DFT results

## tetragonal zirconium silver sulfide (Zr<sub>2</sub>AgS<sub>4</sub>) (space group I4<sub>1</sub>/amd), V<sub>S</sub><sup>0</sup>, 28-atom simulation cell, with respect to the elemental phases
HSE06 results
remark: doubtful: it includes the strain energy of another functional's geometry
formation energy: 3.27 eV